Simulation summary

Compound	Symmetry	Case	lab value	Functional	Melting temperature [K]
rock-salt lead selenide	Fm3̄m, No. 225	at 1.5 gigapascals	PbSe (Fm-3m) at ambient pressure: melting point = 1350 K	DFT (PBEsol)	1384